PBEsol+DMFT gives a sheet of IrNi3Se8 (P-3m1) (2 layers) a highest long-lived on-site d-electron moment in the paramagnetic (PM) phase of 0.057 μB, a largest instantaneous d-shell magnetic moment of 1.082 μB and a quasi-particle mass in units of the bare band mass of 1.049.
rigid-ion Morse (force field) predicts that a (101)-oriented rutile stannic oxide surface (10.7 Å thick) has a surface energy per unit area of 2.02 J/m2.
PBEsol gives Cs2SnCl3Br (I4mm) a lowest optical phonon frequency at Γ (imaginary shown as negative) of 17.91 cm-1.
LDA gives a substitutional magnesium impurity at the scandium site (site 2 of 2) in Y$_3$Sc$_2$In$_3$N$_8$ (yttrium scandium indium nitride) (Cm, no. 8) (1 out of 4) a calculated widest gap in the density of states around E$_F$ of 1.221 eV and a calculated energy separation between the highest filled and lowest empty states of 0.000 eV.
rev-vdW-DF2 gives C substituting for N in In4NAs3 (P-4m2) (1 in 4) (remark: doubtful: it includes the strain energy of another functional's geometry) a ΔE$_{sub}$ of 2.19 eV.
LDA gives a substitutional arsenic impurity at the germanium site in SrRu$_2$Ge$_2$ (strontium ruthenium germanide) (I4/mmm, no. 139) (1 out of 10) (remark: doubtful: it includes the strain energy of another functional's geometry) a ΔE$_{sub}$ of -0.51 eV.
PBEsol gives Cu$_5$Ge (copper germanide) (C2/m, no. 12) a K$_0$ of 156 GPa.
r²SCAN gives Li4NbSnF12 (C2/m) a ΔH$_f$ of -3.12 eV/atom.
rev-vdW-DF2 gives intermetallic IrCuAl$_2$ (Cmme, no. 67) a DOS within ~0.2 eV of E$_F$ of 0.082 states/eV per atom.
r²SCAN gives a substitutional hafnium impurity at the niobium site in palmierite-type Ba$_3$Nb$_2$O$_8$ (1 out of 4) (remark: doubtful) a ΔE$_{sub}$ of 2.16 eV.
MS-PBEl gives a substitutional aluminum impurity at the indium site in zincblende indium(III) antimonide (F$\bar{4}$3m, no. 216) (1 out of 16) a ΔE$_{sub}$ of -0.12 eV.
HSE06 predicts that RhPt3Cu12 (P4/mmm) has an elastic constant C$_{33}$ of 200.6 GPa, an elastic constant C$_{44}$ of 73.40 GPa and a VRH Poisson's ratio of 0.361.